{"formula": "trigonal Mo3S3Se2Te", "sg": "P3m1", "case": "neutral missing molybdenum atom (next to 6 S), 36-atom cell, from the pure elements", "xc": "MACE-MPA-0+D3(BJ) (machine-learned potential)", "ΔEf [eV]": 4.94}
{"formula": "rhombohedral NbBSe", "sg": "R-3m", "xc": "r2SCAN+D3(BJ)", "electronic density of states near the Fermi level (within about 0.2 eV) [states/eV per atom]": 0.219}